Simulation summary

Crystal  Space group  Case  measured  Functional  Remark  Result
rhombohedral Ti5Ga2N3  No. 166  at a pressure of 2 GPa  -  r2SCAN meta-GGA  -  theoretical energy band gap 0.00 eV
hexagonal Cs2AgCuTe2  No. 187  -  -  HSE06 hybrid DFT  -  theoretical min. direct gap 1.314 eV; orientationally averaged effective hole mass (harmonic average) 0.238 m0
tetragonal Y3ZrIr2Rh2  No. 99  -  -  PBEsol+DMFT  -  theoretical energy band gap 0.00 eV
monoclinic Hf2PtNi  No. 11  -  -  PET-OMat-S (machine-learned potential)  without LO-TO splitting  ω_max(Γ) 187 cm-1
KAgCdS2  P2/c  -  -  r2SCAN meta-GGA  -  unit-cell edge length a 7.136 Å; cell length b 5.508 Å; cell length c 6.944 Å; calculated density 4.064 g/cc; mean distance to the closest neighbouring atom 2.574 Å; interaxial angle β in the conventional cell 104.4 °
orthorhombic C2N2O  No. 64  -  -  optB86b-vdW  -  electron band mass 0.99 m0
monoclinic AuSb3O6  No. 10  in the unit cell of AuBi3O6  -  r2SCAN0  -  theoretical energy band gap 2.17 eV
Hg3Zn2Se5  Cm  +3% uniaxial strain along [100], other dimensions held  -  r2SCAN meta-GGA  -  mean distance to the closest neighbouring atom 2.548 Å; minimum first-shell coordination distance d_min of Hg 2.688 Å; maximum first-shell bond length around mercury 2.711 Å
trigonal VWSiC3  No. 156  -  -  mBEEF  -  theoretical energy band gap 0.00 eV
monoclinic W2MoCo2Ni7  No. 12  -3% biaxial strain parallel to (010)  -  r2SCAN meta-GGA  -  volume per atom 11.2 A^3/atom
orthorhombic In5GaP5Sb  No. 25  -  -  MACE-MPA-0 (machine-learned potential)  -  modulus of rigidity (Hill average) 25.10 GPa; polycrystalline Young's modulus (Hill) 66.30 GPa; Poisson's ratio (Voigt–Reuss–Hill average) 0.321; Vickers hardness (empirical model) 3.791 GPa; longitudinal wave velocity of the polycrystalline aggregate 4.497 km s⁻¹; S-wave velocity of the polycrystalline material 2.311 km s⁻¹
orthorhombic NbO2 (niobium dioxide)  No. 42  -  -  SOGGA  -  mean density of states in a window of roughly ±0.2 eV centred on E_F 0.502 states/eV per atom; average band velocity magnitude at E_F 2.735 10⁵ m/s
tetragonal Y2ScInAs4  No. 119  -  -  PET-MAD-S 1.6 (machine-learned potential)  -  c44 27.87 GPa; Poisson's ratio (Voigt–Reuss–Hill average) 0.279; longitudinal wave velocity of the polycrystalline aggregate 4.710 km s⁻¹; S-wave velocity of the polycrystalline material 2.609 km s⁻¹; θ_D from the mean sound velocity 301.9 K
C20H8F2Mn2O8S2  P-1  -  -  DFT-LDA  -  theoretical energy band gap 1.94 eV
triclinic HgGa2O2Se2  No. 1  -  -  r2SCAN meta-GGA  -  incompressibility 52 GPa
tetragonal CrPtPd6  No. 123  -  -  r2SCAN meta-GGA  -  c13 158.8 GPa; c33 228.2 GPa; c44 76.52 GPa; maximum spin magnetic moment on a single atom 3.443 μ_B; Poisson's ratio (Voigt–Reuss–Hill average) 0.361; longitudinal wave velocity of the polycrystalline aggregate 4.589 km s⁻¹
hexagonal SiSe (silicon monoselenide)  No. 186  -  -  BEEF-vdW  -  theoretical min. direct gap 1.240 eV
tetragonal BaPd3Ge  No. 107  -  -  r2SCAN meta-GGA  -  formation energy -0.65 eV/atom
trigonal ScIn6GaN8  No. 156  -  -  HSE06 hybrid DFT  -  theoretical min. direct gap 1.213 eV; orientationally averaged effective hole mass (harmonic average) 0.424 m0; median of the optical transition energies 6.350 eV
cubic UAuCu4  No. 216  -  a = 7.079 Å (AuBe5 type, annealed 8 days at 727 C, X-ray diffraction)  DFT (PBEsol)  not the ground state  unit-cell edge length a 7.020 Å; calculated density 13.23 g/cc; mean distance to the closest neighbouring atom 2.613 Å
rhombohedral Al2PbZrO6  No. 146  R3 chemical order, 50% hetero-pairs  -  r2SCAN meta-GGA  -  volume per atom 11.4 A^3/atom
PdCu2Li2  R-3m  -  -  PET-OMat-S (machine-learned potential)  -  volume per atom 12.7 A^3/atom
trigonal Pd2Zn3  No. 164  -  -  r2SCAN meta-GGA  -  calculated density 8.538 g/cc; mean distance to the closest neighbouring atom 2.533 Å; unit-cell edge length a 4.223 Å; cell length c 5.149 Å; average distance from the Zn site to its first coordination shell 2.751 Å
Ge2N2O  Cmc21  +2% uniaxial strain along [010]  -  mBJ  doubtful  orientationally averaged effective hole mass (harmonic average) 1.764 m0
Ir2AgCu3Al2  R3m  +1% biaxial strain in the (0001) plane  -  DFT (PBEsol)  -  mean density of states in a window of roughly ±0.2 eV centred on E_F 0.441 states/eV per atom; strain energy per atom 2.969 meV atom⁻¹; mean in-plane normal stress in the tension-positive convention 3.789 GPa
orthorhombic Os2Fe4GaSn  No. 38  +1.2% biaxial strain parallel to (010)  -  MACE-MPA-0 (machine-learned potential)  -  strain energy per atom 3.007 meV atom⁻¹; mean in-plane normal stress in the tension-positive convention 2.884 GPa
tetragonal Cs2MgSnSe4  No. 121  -  -  r2SCAN meta-GGA  -  theoretical min. direct gap 2.383 eV
cubic Rb2MgHgF6  No. 225  -  -  PET-MAD-S 1.6 (machine-learned potential)  -  lowest q = 0 optical phonon frequency ν_opt (minus sign if imaginary) 61.67 cm-1
tetragonal FeNi9Zn2  No. 123  -  -  PET-OMat-S (machine-learned potential)  -  c44 116.8 GPa; Poisson's ratio (Voigt–Reuss–Hill average) 0.304; longitudinal wave velocity of the polycrystalline aggregate 5.663 km s⁻¹; S-wave velocity of the polycrystalline material 3.007 km s⁻¹; θ_D from the mean sound velocity 447.0 K
YNiIn  C2/m  -  -  MS0  -  mean density of states in a window of roughly ±0.2 eV centred on E_F 0.603 states/eV per atom
orthorhombic ordered TiCl1.5Br1.5  No. 38  -  -  rev-vdW-DF2  doubtful: the gap is so narrow that the bands may be crossed or inverted  theoretical min. direct gap 0.063 eV
orthorhombic Ti2Cu7  No. 69  in the unit cell of Ti2Co7  -  r2SCAN meta-GGA  -  mean density of states in a window of roughly ±0.2 eV centred on E_F 0.587 states/eV per atom; modulus of rigidity (Hill average) 55.87 GPa; polycrystalline Young's modulus (Hill) 153.5 GPa; Poisson's ratio (Voigt–Reuss–Hill average) 0.374; longitudinal wave velocity of the polycrystalline aggregate 5.773 km s⁻¹; S-wave velocity of the polycrystalline material 2.591 km s⁻¹